Calculations on holes in magnesium cadmium telluride (MgCd3Te4) (#215) with PBEsol on HSE06 bands with spin–orbit coupling yield a density of states mass of all valleys at 300 K of 0.95 m_e, an effective density of states at 300 K of 2.3 ×10¹⁹ per cm³, a modelled Seebeck coefficient at 1e18 per cm3 at 300 K of 470 μV/K, a modelled highest power factor at 300 K of 12 μW/(cm K²), an electronic permittivity of 6.50 and a static permittivity of 9.3.

With PBEsol on HSE06 bands, we obtain for electrons in 6H-SiC (#186) a density of states mass of all valleys at 300 K of 1.7 m_e, an effective density of states at 300 K of 5.8 ×10¹⁹ per cm³, a modelled Seebeck coefficient at 1e18 per cm3 at 300 K of -490 μV/K, a modelled highest power factor at 300 K of 76 μW/(cm K²), an electronic permittivity of 6.40 and a static permittivity of 9.8.